Crystal & Symmetry & Method & avg. Bader charge (K) [e] & avg. Bader charge (Cr) [e] & avg. Bader charge (S) [e] \\
\hline
K3CrS3 & C2/m & r2SCAN+rVV10 & 0.81 & 1.29 & -1.24 \\